DFT results

Sc2Cu2Zn (Immm, orthorhombic) | GGA-PBEsol | average volume per atom 16.3 Å^3/atom
RbMgAgTe2 (I-4m2) | DFT-LDA | bulk modulus B_0 28 GPa